La3Pd5Si (Imma): calculated and measured properties

### Band gap
| source | value | notes |
|---|---|---|
| DFT (r2SCAN) | 0.00 eV | calculated |
| r²SCAN+rVV10 | 0.00 eV | calculated |
| experiment | 0 eV | a metal, no gap |